First-principles data

At the HSE level, interstitial carbon in an amorphous HfO2–amorphous SiO2 dielectric stack between TiN(001) electrodes, O-rich by 1.7 atoms per nm² (in the electrode's outer plane at interface 1 (with the amorphous HfO2), 8.6×10¹³ per cm²) (remark: one site in one model) shows a Bader charge of the C atom of -0.89 e.
At the r²SCAN level, C incorporated on the Zn sublattice in zinc-blende ZnSe [F-43m] shows a Bader charge on C for defect charge state q = -1 of -0.85 e.
According to r²SCAN, an interstitial C atom in cubic ordered ZnSe0.25S0.75 [P-43m] (an ordered alloy) has a Bader charge on C for defect charge state q = +2 of -0.96 e, a Bader charge on C for defect charge state q = +1 of -0.95 e, a Bader charge on C for defect charge state q = 0 of -0.79 e and a Bader charge on C for defect charge state q = -1 of -0.84 e.
At the r²SCAN+rVV10 level, C incorporated on the S sublattice in galena (PbS) shows a Bader charge on C for defect charge state q = +2 of -0.69 e and a Bader charge on C for defect charge state q = -2 of -1.40 e.
According to r²SCAN, an interstitial C atom in ordered Hf0.5Zr0.5O2 [P-1] (an ordered alloy) has a Bader charge on C for defect charge state q = -2 of -0.90 e.